a-In-Ga-O (cation ratio In:Ga = 1:5), O atom (neighbours Ga at 1.93 Å (which has 6 O), In at 2.04 Å (6 O), In at 2.13 Å (5 O)), sample 7, generated by quenching, no defect introduced, smeared by 1 eV, energy axis anchored to the peak position measured for ZnO
functional: r2SCAN with half a core hole
remark: such values missed their lab check; a learned potential made the glass
X-ray absorption onset E_onset at the O K edge (0.25 Mb criterion): 531.19 eV
centre of gravity of the oxygen K-edge X-ray absorption spectrum over 528–548 eV: 538.98 eV
photon energy of the 1st of 3 absorption maxima at the oxygen K edge: 532.6 eV
position of the 2nd of 3 oxygen K-edge absorption peaks: 535.6 eV
energy of the 3rd of 3 absorption maxima at the oxygen K edge: 540.5 eV

InGaZnO4 quenched into the amorphous state at 3 K ps⁻¹, O atom (neighbours Ga at 1.89 Å (which has 5 O), Zn at 2.05 Å (4 O), Zn at 2.10 Å (5 O), In at 2.19 Å (4 O)), sample 7, generated by quenching, no defect introduced, smeared by 1 eV, energy axis anchored to the peak position measured for ZnO
functional: LAK with a full core hole on r2SCAN geometries
remark: such values missed their lab check; a learned potential made the glass
X-ray absorption onset E_onset at the O K edge (0.25 Mb criterion): 531.59 eV
centre of gravity of the oxygen K-edge X-ray absorption spectrum over 528–548 eV: 538.50 eV
photon energy of the 1st of 2 absorption maxima at the oxygen K edge: 534.8 eV
position of the 2nd of 2 oxygen K-edge absorption peaks: 542.7 eV

amorphous In-Zn oxide (In:Zn = 1:2), O atom (of a hydroxyl; neighbours Zn at 1.99 Å (which has 4 O), Zn at 2.13 Å (4 O), In at 2.29 Å (6 O); H at 0.989 Å; 0.99 Å from the defect) at interstitial H (charge +1; as a hydroxyl; nearest metals Zn at 2.5 Å, Zn at 2.5 Å, In at 2.7 Å, In at 2.9 Å and Zn at 3.1 Å), 1 eV broadening, energy scale calibrated to ZnO's measured peak
functional: LAK with a full core hole on r2SCAN geometries
remark: such values missed their lab check; a learned potential made the glass; includes a lasting rearrangement of the glass
X-ray absorption onset E_onset at the O K edge (0.25 Mb criterion): 533.65 eV
centre of gravity of the oxygen K-edge X-ray absorption spectrum over 528–548 eV: 539.29 eV
photon energy of the 1st of 2 absorption maxima at the oxygen K edge: 538.0 eV
position of the 2nd of 2 oxygen K-edge absorption peaks: 545.9 eV

amorphous In-Ga-Zn oxide (In:Ga:Zn = 1:1:2), O atom (neighbours Zn at 1.96 Å (which has 3 O), Ga at 2.03 Å (3 O), In at 2.13 Å (5 O), Zn at 2.19 Å (4 O); 2.96 Å from the defect) at an O vacancy (charge 0; the missing O was bonded to 2 In, 1 Ga and 1 Zn; nearest metals Ga at 1.6 Å, In at 1.9 Å, Zn at 2.3 Å, In at 2.7 Å and Ga at 3.0 Å), 1 eV broadening, energy scale calibrated to ZnO's measured peak
functional: r2SCAN with half a core hole
remark: such values missed their lab check; a learned potential made the glass; includes a lasting rearrangement of the glass
X-ray absorption onset E_onset at the O K edge (0.25 Mb criterion): 531.31 eV
centre of gravity of the oxygen K-edge X-ray absorption spectrum over 528–548 eV: 538.37 eV
photon energy of the 1st of 2 absorption maxima at the oxygen K edge: 532.9 eV
position of the 2nd of 2 oxygen K-edge absorption peaks: 536.5 eV